First-principles data

| crystal | system | theory | remark | result |
|---|---|---|---|---|
| bare W(110) | reaction HfCl4 → HfCl3* + Cl* at a full inhibitor layer of trimethoxy(propyl)silane (bound by Si(nPr)(OMe)3 → SiC5H13O2* + CH2O* + ½ H2; 2.0 per nm²), less one molecule per cell,, 1.48 nm² cell, gas at 10 Pa | transition-state theory on rev-vdW-DF2//r2SCAN+rVV10 | not checked against measurements; the product can fall back, so it assumes a further step that takes 1 s; the reference layer relaxed to a lower form; with estimated vibrations | log10 of the net rate per site in s⁻¹, ignoring competing reactions (150 °C) 3.8; log10 of the net rate per site in s⁻¹, ignoring competing reactions (250 °C) 3.2; log10 of the net rate per site in s⁻¹, ignoring competing reactions (350 °C) 2.8 |
| SiOCH model surface of methylated a-SiO2 (2.8 Si-CH3/nm², 1.4 OH/nm²) | bis(ethylcyclopentadienyl)ruthenium adsorbed on a full inhibitor layer of HCOOH (bound by HCOOH + OH* → CHO2* + H2O; 1.4 per nm²), slab cell with a surface area of 1.45 nm² | rev-vdW-DF2//r2SCAN+rVV10 | not checked against measurements; one patch of a glass that a learned potential made; the slab may have a lower form | molecular adsorption energy (negative if bound) -0.61 eV |
| isolated neutral Fe–Br atom pair | lowest state found, φ defined by V(r) = (Z_1Z_2e²/4πε_0r)φ(r) | scalar-relativistic r2SCAN | not checked against measurements | screening function (2 Å apart) -0.000455 |
| TiN(001)/amorphous HfO2/TiN(001) with an excess of 5.2 O atoms nm⁻² | O atom (bonded to 1 Ti at 1.83 Å and 2 Hf at 2.07 to 2.10 Å; 2.8 Å from the defect's centre; 1.8 Å into the amorphous HfO2 from the electrode's outer plane) at interstitial O (1.8 Å into the amorphous HfO2 from the electrode's outer plane) in a stack | PBEsol ΔSCF on r2SCAN geometries | atoms' shifts narrowly missed their lab check; one small model of the interface; the stack has a lower, rebuilt form; includes a wider rearrangement of the stack; atoms move off their sites; the oxide's binding energies are probably too high | core-level O 1s binding energy (from the Fermi level, calibrated to one measured line) 529.79 eV |
| zincblende SiC | Sc_C, q = +1, off-site relaxation to a geometry resembling Sc_i + neighboring vacancy | r2SCAN + T-matrix | not checked against measurements; the defect's scattering is probably a little low; a weak resonance can come from the cell's size | resonant phonon-scattering frequency 6.3 THz |
| m-HfO2 | Al_Hf–H_i center, charge 0, C1 symmetry, atom: the defect's Al, with 6 O and 1 H as neighbours | DFT (r2SCAN) | - | on-site force constant (stiffest axis, with all other atoms held) 18.0 eV/Å²; on-site force constant (middle axis, with all other atoms held) 13.0 eV/Å²; on-site force constant (softest axis, with all other atoms held) 12.0 eV/Å² |
| gas-phase reaction Rh(iPr-amd)(chd) → Rh(chd) + iPr-amd | chd: 1,3-cyclohexadiene, iPr-amd: N,N'-diisopropylacetamidinato | r2SCAN-D4//PBE0-D3(BJ) | not checked against measurements; a structure keeps a stray imaginary mode | bond dissociation enthalpy at 298 K 412.9 kJ/mol |
| cyclo[C(C(C)(CH3))CHCC(C)CHCH](ads) on Ru(10-11) | - | optB88-vdW//rev-vdW-DF2 | the same calculation in rev-vdW-DF2 missed its lab check | formation energy (against CH4(g) and H2(g)) 8.84 eV |